## CaPb7Se8 (Fmm2), close pair
HSE06 results
remark: doubtful: it includes the strain energy of another functional's geometry
interaction energy of the pair (negative for attraction): -0.003 eV

## CuMgP (No. 216)
PET-OMat-S (machine-learned potential) results
longitudinal speed of sound in a polycrystal: 5.776 km/s
transverse speed of sound in a polycrystal: 3.207 km/s
elastic Debye temperature: 418.0 K